Simulation summary

reaction Ru(PhEt)(chd)* → Ru(cyclo[C(CH2CH2)CHCHCHCHCH])(chd)* + H* on Ru(10-15) precovered with 1.2 PhEt per nm², 1.69 nm² cell, PhEt: ethylbenzene, chd: 1,3-cyclohexadiene / optB88-vdW//rev-vdW-DF2 (remark: the same calculation in rev-vdW-DF2 missed its lab check on clean surfaces' barriers) / energy of the transition state relative to the gas-phase reactant -4.07 eV / energy of the transition state less that on the clean surface, both relative to the gas 0.71 eV
Al3 Ti1 (space group I4/mmm, no. 139), He trapped at a vacancy of Al, minimum-energy Al position, He coordination: 4 Ti + 8 Al / DFT (r2SCAN) / shortest He-Ti distance 2.73 Å / shortest He-Al distance 2.89 Å / distance of He from the nearest ideal Al site (a vacated one) 0.00 Å
α-cristobalite SiO2(101) surface with 4.9 single silanol groups/nm², reaction O-GeCl3* + NH3 → O-GeCl2(NH2)* + HCl (co-reactant's ligand exchange; following O-H* + GeCl4 → O-GeCl3* + HCl; the grafted Ge is bonded to one O of the surface), in-plane supercell area of 1.63 nm² / transition-state theory on r²SCAN+rVV10 (remark: this method missed its lab check on barriers; the products lie above the transition state) / log10 of the rate of crossing the barrier in s⁻¹ (from the gas at 1 Torr, per free site, 100 °C) 4.5 / log10 of the rate of crossing the barrier in s⁻¹ (from the gas at 1 Torr, per free site, 200 °C) 3.7 / log10 of the rate of crossing the barrier in s⁻¹ (from the gas at 1 Torr, per free site, 300 °C) 3.3 / log10 of the rate of crossing the barrier in s⁻¹ (from the gas at 1 Torr, per free site, 400 °C) 3.0 / log10 of the rate constant of crossing the barrier in s⁻¹ (from the adsorbed state, 100 °C) 5.2 / log10 of the rate constant of crossing the barrier in s⁻¹ (from the adsorbed state, 200 °C) 6.7
pyridine adsorbed on bare zinc-blende ZnS(110), molecular adsorption, coverage 0.82 nm⁻² / r²SCAN+rVV10 / shortest bond from adsorbate N to surface Zn 2.07 Å
unmodified nickel (111), ordered monolayer of the phosphonic acid C6H7O3P (R-PO(OH)2 → RPO3* + H2, R = phenyl), packing density 3.85 molecules/nm², 2 per supercell / optB88-vdW on rev-vdW-DF2 geometries (remark: not checked against measurements) / reaction energy per molecule (from the uncoated surface and the gas, negative if favourable) -1.42 eV
diamond cubic Si, N_Si-B_Si, spin magnetic moments of 0 and 1 μB in charge states 0 and -1, respectively / hybrid DFT (HSE06) (remark: such values missed their lab check) / emission width at 0 K (hole capture at charge -1) 0.13 eV
the transition state for diffusion of H into the ferromagnetic Co(0001) surface, the most weakly bound atom of an adsorbed layer of 14.7 H atoms/nm² (7 per cell), with the others left on the surface, between its most stable site on the surface and that up to 2.15 Å deep / rev-vdW-DF2 (remark: the saddle leads to a state with another adatom moved) / height of H above the clean surface's top atoms -0.21 Å / distance from H to the nearest Co 1.56 Å / distance from H to the nearest other H of the layer 2.73 Å / Bader charge of H -0.27 e / change in the slab's magnetic moment -2.6 μB
polar tetragonal (P4mm) PbZr0.5Ti0.5O3(001) slab between the (001) faces of two short-circuited chromium electrodes, 16 cation planes thick, ending in (Zr,Ti)O2 below and PbO above, ordered alloy, bcc Cr strained to fit the film, abrupt single-domain model, polarized away from the top interface / r²SCAN+rVV10 (remark: not checked against measurements; sensitive to spin; carriers spilled into the film in r2SCAN+rVV10, so barriers and fields reflect a pinned band edge, not the interface) / electric displacement field in the film's middle 83.1 μC/cm²
reaction H2* + Cl* → HCl* + H* on Al/Cu-terminated η2-CuAl(001) (axes b < c < a) / RPBE//rev-vdW-DF2 (remark: not checked against measurements) / reaction energy (each species adsorbed separately) 1.40 eV
O vacancy near the SiO2/4H-SiC(1-100) interface, interface 1, depth 2.0 Å into a-SiO2, 2 silicon neighbors / hybrid DFT (HSE06) (remark: one site in one model; one charge is only metastable; a nearby site is lower; a lower state of another sort isn't counted; the carrier is trapped on other atoms nearby; this method missed its lab check) / transition level above valence band of amorphous SiO2 (-1/-2) 6.50 eV / transition level below conduction band of amorphous SiO2 (-1/-2) 0.97 eV
shorted capacitor of monoclinic (P21/c) ZrO2 (001) between Ta-ended TaN(111) electrodes, 8 cation planes thick, clamped to the polar phase's lattice, twofold axis a along the polar phase's long axis, rock-salt TaN strained to fit the film, abrupt single-domain model, at the narrower of its two interfaces / r²SCAN+rVV10 (remark: not checked against measurements; the film reconstructed here) / distance from the film's outermost cations to the electrode's first plane 2.61 Å / buckling of the electrode's first plane 0.42 Å / Bader charge of the nearer half of the electrode 3.79 e/nm² / mean Bader charge of the film's outermost O -1.34 e / greatest height of the film's O beyond its outermost cations 1.41 Å
cleavage of the Ge–Ge bond in the Ge cluster model Ge(GeH3)(OH)2-GeH3 by aqueous HF2⁻, 1 extra explicit H2O, etchant concentration 1 mol/L, stepwise via adduct / LC-ωPBE-D3(BJ)/SMD//B3LYP-D4 (remark: this method missed its lab check; the change with temperature is unreliable; with so few waters the barrier may be far off; ωB97M-V's barriers for Ge and SiGe are far above those from measured etch rates) / log10 of the Eyring rate per bond in s⁻¹ (80 °C, 1 mol/L of etchant) -8.0
In-Ga-O in the amorphous phase (In:Ga at. ratio 1:2), O atom (bonded to 1 In and 2 Ga; 3.50 Å from the defect) at interstitial H (charge +1; as a hydroxyl; nearest metals Ga at 2.3 Å, Ga at 2.4 Å, In at 2.5 Å, Ga at 3.0 Å and In at 3.0 Å) / LAK on r²SCAN geometries (remark: such values missed their lab check; a learned potential made the glass) / quadrupole coupling C_Q of ¹⁷O 4.93 MHz
H-covered AlN(0001)-(2×2) surface with N adatoms, reaction CH3(g) + H* → CH4(g) (abstraction by a radical) at a surface N adatom, A = 1.00 nm² per surface cell / rev-vdW-DF2//r²SCAN+rVV10 (remark: r2SCAN+rVV10 missed its lab check on barriers; a higher saddle may lie on the way; the barrier may be largely the molecule's release from another site) / transition-state energy (relative to the separated reactants) 0.30 eV / reverse barrier (from the adsorbed products) 0.11 eV
bare NiAl(110) surface, ordered monolayer of the alcohol C8H18O (R-OH → RO* + ½ H2, R = octyl), packing density 4.33 molecules/nm², 1 per supercell / r²SCAN+rVV10 on rev-vdW-DF2 geometries (remark: this kind of calculation missed its lab check; such changes were mostly too negative) / change in work function on coating -2.02 eV
amorphous Al2O3 with 7.2 F per nm², C atom (bonded to H and 2 C, and to Al of the surface) of intact adsorbed MgCp2, coverage 0.90 per nm² / PBEsol ΔSCF on r²SCAN+rVV10 geometries (remark: its lab check passed, but had no case like this; one small patch, and a learned potential made the glass; the surface is metastable, as it has a lower form; partly dissociated, with a bond stretched by over 18%; a bond of the surface opens) / core-level C 1s binding energy (from the vacuum level of the adsorbate-free surface, calibrated to one measured line) 290.90 eV
zinc-blende InP (space group F-43m, no. 216), H_i-B_In, charge -1, C3v symmetry, further mode above the host's phonon bands: the only one calculated, largest on a P with 3 In as neighbours / DFT (r2SCAN) (remark: the defect has a further local mode, which wasn't calculated) / harmonic wavenumber 393 cm-1
first-order saddle point on the gas-phase protolysis pathway from GeClI3 + HI to GeI4 + HCl, along the singlet reaction coordinate / ωB97X-D3(BJ) / H-Cl distance (forming bond) 1.45 Å / H-Cl Mayer bond order (forming bond) 0.59
N1 W1 (space group Pm-3m, no. 221), dissolved Pd, rich limits from the elemental reference phases or the onset of spontaneous vacancy formation, neglecting secondary compound phases / optB86b-vdW on r²SCAN geometries (remark: not checked against measurements) / equilibrium activation energy of diffusion as an interstitial, from its most stable site (W-rich) 4.52 eV / equilibrium activation energy of diffusion as an interstitial, from its most stable site (N-rich) 5.32 eV
gaseous MnC12H17N3 in the saturated vapor over solid Mn2(C7H12N3)2(C5H5)2 (C7H12N3 has SMILES C1CN=C2[N-]CCCN2C1), P-1 molecular crystal with 1 formula unit in the primitive unit cell / r²SCAN-D4//rev-vdW-DF2 (remark: the same calculation in rev-vdW-DF2 missed its lab check on differences between like compounds; melting and decomposition are ignored; this method overstates metal-organics' vapor pressures, on average over tenfold; the crystal's bond lengths may be wrong, to judge by measurements; a very soft mode may overstate the entropy and pressure) / mole fraction (at the temperature where the vapor pressure is 1 Torr) 0.11
reaction SiH3CH3* → SiH2CH3* + H* on Si-terminated NbSi2(10-12) precovered with 7.8 CH3 per nm², in-plane cell area 1.53 nm² / rev-vdW-DF2 (remark: the barrier may be far too high, as the path may not begin at the reactant's lowest pose; the surface itself rearranges; the layer rearranges into a higher form than its reference, and a lower one may exist; may include a further rebuilding of the surface) / Si-H distance in the transition state (breaking bond) 2.13 Å / magnitude of the transition state's imaginary frequency (rigid slab) 292 cm-1 / net Bader charge on the adsorbate in the transition state -0.65 e / zero-point correction to the forward barrier -0.06 eV
beta-Ga2O3 (space group C2/m, no. 12), Mg_Ga-Al_Ga, charge -1, on the Ga site with 6 O at 1.94 to 2.08 Å, atom: O with 1 Ga at 1.81 Å, 1 Al at 1.83 Å and 1 Mg at 2.03 Å, 1.8 Å from the defect / DFT (r2SCAN) / Bader charge of O (ground state) -1.46 e / change in the Bader charge of O (from the perfect crystal) -0.16 e
SiO2 on fully strained Si0.75Ge0.25(001) (a_∥ = a_Si), Si dangling bond (backed by two Si and one Ge, a model of the Pb1 centre) with N in place of the Si near the interface, 1.0 angstroms inside the Si0.75Ge0.25 from interface 1 / DFT (r2SCAN) (remark: one site in one model; not checked against measurements) / passivation reaction energy (negative if exothermic) exchanging atoms with N2 molecules and Si (Fermi level at mid-gap of Si0.75Ge0.25) -1.52 eV
amorphous In-Ga-Zn oxide (In:Ga:Zn = 1:1:4), In atom (bonded to 6 O; 3.90 Å from the defect) at interstitial H (charge -1; as H on metal; nearest metals Zn at 1.6 Å, Zn at 1.7 Å, Ga at 3.0 Å, Ga at 3.1 Å and Zn at 3.6 Å) / LAK on r²SCAN geometries (remark: such values missed their lab check, which had only other elements; a learned potential made the glass; usually not the lowest form at this charge; the sign means little, as η is near 1) / quadrupole coupling C_Q of ¹¹⁵In -224 MHz
BN (space group F-43m), Li on B's site, with the pure elements as reservoirs / r²SCAN with HSE06 band edges (remark: not checked against measurements) / formation energy with Fermi level in mid gap 4.42 eV / most stable charge with Fermi level in mid gap -2 e
cubic Dy₂O₃, Pd at the Dy position, Wyckoff 8a site with 6 O neighbours, mean distance 2.28 Å, chemical potentials set to the elemental phases / hybrid DFT (HSE06) (remark: a hybrid suits this metal reservoir poorly; the guest's 4f shell is frozen; not checked against measurements) / formation energy with Fermi level in mid gap 8.85 eV / most stable charge with Fermi level in mid gap -1 e / formation energy with Fermi level at valence band top (charge +3) 6.68 eV / formation energy with Fermi level at valence band top (charge +1) 6.69 eV / formation energy with Fermi level at valence band top (charge 0) 9.00 eV / formation energy with Fermi level at valence band top (charge -1) 11.58 eV
cubic diamond (C), Ge_C-B_C, charge 0, spin 1/2, about C3v symmetry, nucleus: B with 3 C at 1.54 Å and 1 Ge at 1.86 Å, part of the defect and with the most spin / PBEsol on HSE06 geometries / isotropic ¹¹B hyperfine coupling a 26.1 MHz / axial ¹¹B hyperfine coupling b (A∥ = a + 2b) 21.4 MHz / quadrupole coupling eQVzz/h of ¹¹B 1.81 MHz / net spin on the atom (in its Voronoi cell) 0.243 electrons
amorphous In-Ga-Zn oxide (In:Ga:Zn = 3:2:1), O atom (bonded to 3 In and 1 Ga at 1.86 to 2.38 Å), defect-free, quenched sample 5 / DFT (r2SCAN) (remark: such values missed their lab check; a learned potential made the glass) / quadrupole coupling C_Q of ¹⁷O 3.65 MHz / field-gradient asymmetry η 0.63
amorphous In2O3 containing one interstitial N2 molecule, charge 0, as an N2 molecule, with N bonded to no metal, and N bonded to In at 2.53 Å, In at 2.64 Å / DFT (r2SCAN) (remark: a learned potential made the glass) / N-N bond length 1.102 Å / highest harmonic wavenumber of the defect's atoms, with the host held 2294 cm-1 / mean Bader charge of that N -0.07 e
ferroelectric orthorhombic (Pca2_1) HfO2(001) sandwiched between CoAl(110) electrodes under short-circuit conditions, sharp-interface monodomain model, 8 cation planes, CoAl (CsCl prototype) strained to the film's in-plane cell, cubic fluorite reference for P / spin-polarized r²SCAN+rVV10 on geometries relaxed without spin (remark: the same calculation in r2SCAN+rVV10 missed its lab check; the electrode is strained by up to 7.3%; includes any change in the interface's bonding) / change in the electron barrier on polarization switching (pointing away from the electrode minus toward it) -1.35 eV
wurtzite GaN (space group P63mc), B on Ga's site next to Zn on Ga's site, charge 0, spin 1/2, about C1 symmetry, nucleus: Zn with 4 N at 2.01 to 2.14 Å, part of the defect, 3.83 Å from the atom with the most spin / r²SCAN on HSE06 geometries (remark: the isotropic part lacks core polarization) / isotropic ⁶⁷Zn hyperfine coupling a -0.84 MHz / axial ⁶⁷Zn hyperfine coupling b (A∥ = a + 2b) 0.13 MHz
hydroxylated hexagonal La2O3(0001) at a coverage of 10.0 OH per nm², band of the antisymmetric La-O stretch of O bonded to Hf and three La (one mode per cell) at the reacting site after the step O-H* + O-HfCl3* → (O)2HfCl2* + HCl (earlier: HfCl4 binds at O-H and loses Cl as HCl), in-plane cell area of 1.2 nm² / r²SCAN+rVV10 (remark: not checked against measurements; one of several forms of this termination; the product may have lower forms) / infrared intensity (per cell, field normal to the surface) 5.2 km/mol